the In-Zn compound InZn2 in R-3m, rhombohedral was studied in LDA, where its atomic volume equals 19.1 Å^3/atom.

As2In4NP in R3m, rhombohedral (+1% uniaxial deformation along [1-100]) was studied in LDA, where its atomic volume equals 23.7 Å^3/atom.

Within MACE-MPA-0 (machine-learned potential), Zr4AgIn in P2/m is found to have an atomic volume of 22.0 Å^3/atom.

Hg4MgSTe4 in Imm2, orthorhombic (-3% uniaxial deformation along [001]) was studied in r²SCAN, where its atomic volume equals 32.6 Å^3/atom.

Within HSE06, GaIn5P4Sb2 in C222, orthorhombic is found to have an atomic volume of 27.5 Å^3/atom.

AuAg3In2 in Pm was studied in PBEsol, where its atomic volume equals 18.5 Å^3/atom.

Within r²SCAN, the lanthanum yttrium oxide LaYO4 in P1, triclinic ((010)-plane biaxial strain: +1.5%) is found to have an atomic volume of 14.4 Å^3/atom.

Within r²SCAN, the W-Ru-Al compound WRu4Al3 in I4/mmm, tetragonal (-1.5% uniaxial deformation along [100]) is found to have an atomic volume of 13.6 Å^3/atom.

Pb4SeSnTe4 in C2/m, monoclinic (+1% uniaxial deformation along [001]) was studied in SG4, where its atomic volume equals 31.7 Å^3/atom.

Within MACE-MPA-0 (machine-learned potential), GeSi in R-3m, rhombohedral ((0001)-plane biaxial strain: -1.5%) is found to have an atomic volume of 21.2 Å^3/atom.

GeSc2Te4 in R-3m, rhombohedral was studied in rVV10, where its atomic volume equals 30.1 Å^3/atom.

MgMnPt2 in Pmmm was studied in HSE06, where its atomic volume equals 15.4 Å^3/atom.

the strontium platinum arsenide SrPtAs in I41md, tetragonal was studied in PET-MAD-S 1.6 (machine-learned potential), where its atomic volume equals 23.4 Å^3/atom.

Within PBEsol, the yttrium tin selenide Y2SnSe4 in C2/m, monoclinic is found to have an atomic volume of 28.7 Å^3/atom.

Al2PSb in I-42d, tetragonal was studied in LDA, where its atomic volume equals 24.0 Å^3/atom.

the strontium calcium gold antimonide SrCaAuSb in F-43m, cubic (+1.5% uniaxial deformation along [100]) was studied in HSE06, where its atomic volume equals 28.9 Å^3/atom.